Calculated properties

DFT-LDA predicts that Ca<sub>4</sub>Sn<sub>3</sub>O<sub>10</sub> (P2<sub>1</sub>/c) (remark: this method missed its lab check; the Ruddlesden-Popper cell can't hold tilts that may lower it) has a computed VBM–CBM gap of 2.9 eV.
HSE06 on r²SCAN+rVV10 geometries gives Y/Nb co-doped tetragonal HfO<sub>2</sub> (P42/nmc) with 6.25% Y and 6.25% Nb on the cation sites (polar-phase (001) in-plane lattice, ε<sub>∥</sub> = 0%, this phase in its lowest-energy epitaxial orientation, single quasirandom Hf<sub>28</sub>Y<sub>2</sub>Nb<sub>2</sub>O<sub>64</sub> supercell) (remark: not checked against measurements; the tetragonal cell is distorted, and is tetragonal only on average) a computed VBM–CBM gap (counting any defect levels) of 4.9 eV.
DFT-LDA predicts that Ruddlesden-Popper Sr3Ti2O7 with 1 La for Sr and 1 Sc for Ti in 2 formula units (lowest arrangement found, stress-free, space group P1) (remark: not checked against measurements) has a computed VBM–CBM gap of 1.8 eV.
r²SCAN+rVV10 predicts that rutile TiO2 with 1 Si for Ti in 8 formula units ((101) film clamped to the lattice of MoO2, space group P1) (remark: not checked against measurements) has a computed VBM–CBM gap of 2.6 eV.
HSE06 on r²SCAN+rVV10 geometries gives Y-doped rocksalt Al<sub>0.67</sub>Sc<sub>0.33</sub>N with 12.5% of the cation sites substituted (σ = 0, single SQS configuration, Al<sub>26</sub>Sc<sub>16</sub>Y<sub>6</sub>N<sub>48</sub>) (remark: this method missed its lab check) a computed VBM–CBM gap (counting any defect levels) of 2.0 eV.
r2SCAN meta-GGA gives Pca2₁ Hf<sub>0.5</sub>Zr<sub>0.5</sub>O<sub>2</sub> with 3.12% Sr on cation sites, compensated by vacancies on 1.56% of O sites ((001) film, -3% epitaxial strain, one Zr<sub>16</sub>Hf<sub>15</sub>SrO<sub>63</sub> SQS supercell) (remark: not checked against measurements) a computed VBM–CBM gap (counting any defect levels) of 4.2 eV.
HSE06 on r²SCAN+rVV10 geometries gives Pca2₁ ZrO<sub>2</sub> with 6.25% In on cation sites, compensated by vacancies on 1.56% of O sites ((001) film, -2% epitaxial strain, one Zr<sub>30</sub>In<sub>2</sub>O<sub>63</sub> SQS supercell) (remark: not checked against measurements) a computed VBM–CBM gap (counting any defect levels) of 5.0 eV.
DFT-LDA predicts that La/P co-doped tetragonal HfO<sub>2</sub> (P42/nmc) with 9.38% La and 9.38% P on the cation sites (σ = 0, single SQS configuration, Hf<sub>26</sub>La<sub>3</sub>P<sub>3</sub>O<sub>64</sub>) (remark: not checked against measurements; the tetragonal cell is distorted, and is tetragonal only on average) has a computed VBM–CBM gap (counting any defect levels) of 4.0 eV.